Computed values

the potassium migration step along an O-Si⁴⁺-O unit with 115° and 123° Si-O-Si bridges in the amorphous SiO₂ network (structure D, around site 16) was studied in r²SCAN (CP2K, relaxed, force limit: 0.015), where its formation energy relative to the atom in crystalline Si equals -5.23 eV and its energy change in the hop equals 0.822 eV. the Si⁰–Si²⁺–O pathway for silicon migration in model D of the Si(110)–SiO₂ interface (case 25: r_Si–Si = 2.35 Å, θ_Si–O–Si = 134°) was studied in HSE06, where its formation energy relative to the atom in crystalline Si equals 2.59 eV, its energy change in the hop equals 0.952 eV and its migration barrier equals 1.23 eV.